First-principles data

rhombohedral Sr2Al3Ge (R-3m, No. 166) / MACE-MPA-0 (machine-learned potential) / wavenumber of the lowest-lying optical phonon at the Brillouin zone centre (negative if imaginary): 103.2 1/cm
monoclinic Mo3SSe4Te (Cm, No. 8), (100) biaxial strain, ε∥ = -3.6%, ε⊥ = 0 / PET-OMat-S+D3(BJ) (machine-learned potential) / wavenumber of the lowest-lying optical phonon at the Brillouin zone centre (negative if imaginary): 88.67 1/cm